Computed values

formula	space group	functional	remark	E_f [eV atom⁻¹]
tetragonal Sc₃HfAg₄	P4/mmm, tetragonal	MACE-MPA-0 (machine-learned potential)	-	-0.19
rhombohedral Mo₃Ru₃Ga₂	R3m, rhombohedral	GGA-PBEsol	-	-0.11
rhombohedral Zr₂Ti₅C₃N₄	R3m, rhombohedral	SCAN	doubtful: it includes the strain energy of another functional's geometry	-1.54
rhombohedral Ir₃Ge₄	R-3m, rhombohedral	MACE-MPA-0 (machine-learned potential)	-	-0.24
hexagonal NaNbSe₂	P-6m2, hexagonal	RPA@r²SCAN	-	-1.18
cubic CrNi₂Al	Pm-3m, cubic	r²SCAN	not the ground state; doubtful: it includes the strain energy of another functional's geometry	-0.26
monoclinic Pb₃Sn₂CdTe₆	C2/m, monoclinic	GGA-PBEsol	-	-0.31
V5Re6Si	Cmmm	r²SCAN	-	-0.43